We ran r²SCAN on Rh4Ni3Mn (Pmma, #51) and found that its mean net atomic charge of Mn from Bader analysis is 0.84 e, its mean net atomic charge of Ni from Bader analysis is 0.15 e and its mean net atomic charge of Rh from Bader analysis is -0.32 e.

We ran r2SCAN+rVV10 on BaSrMgAsP (Cmc21) and found that its electric field gradient V_zz at Ba is 11.0 ×10²¹ V/m², its barium electric field gradient (EFG) asymmetry parameter is 0.69, its abs(C_Q) for Ba is 62.7 MHz, its highest nuclear quadrupole resonance frequency of barium is 33.7 MHz, its electric field gradient V_zz at Sr is 6.07 ×10²¹ V/m² and its strontium electric field gradient (EFG) asymmetry parameter is 0.40.

When Ir4Rh3Fe2 (C2/m, #12) is calculated with r²SCAN, the DOS at the Fermi level is 0.91 per eV per atom.

We ran r²SCAN on In4Au2PdBa (R-3m, #166) and found that its rigidity modulus is 8.8 GPa, its Young's modulus is 24.9 GPa, its lateral contraction ratio ν is 0.42, its mass density is 8.96 g/cm^3, its B is 46.2 GPa and its A^U is 3.2.